* wurtzite zinc sulfide (space group P6<sub>3</sub>mc), S vacancy, at the allowed chemical potentials that minimize its formation energy: r2SCAN with HSE06 band edges (remark: further charges may be stable) formation energy with Fermi level at valence band top (charge +2) -1.06 eV, formation energy with Fermi level at valence band top (charge +1) 0.90 eV, formation energy with Fermi level at valence band top (charge 0) 2.08 eV, formation energy with Fermi level at valence band top (charge -1) 5.11 eV, formation energy with Fermi level at valence band top (charge -2) 8.13 eV, formation energy with Fermi level at valence band top (charge -3) 12.40 eV
* zinc-blende cadmium sulfide (space group F-43m), interstitial Cr, at the allowed chemical potentials that minimize its formation energy: r2SCAN with HSE06 band edges (remark: further charges may be stable) formation energy with Fermi level at valence band top (charge +4) -0.80 eV, formation energy with Fermi level at valence band top (charge +3) -1.36 eV, formation energy with Fermi level at valence band top (charge +2) -1.11 eV, formation energy with Fermi level at valence band top (charge +1) -0.06 eV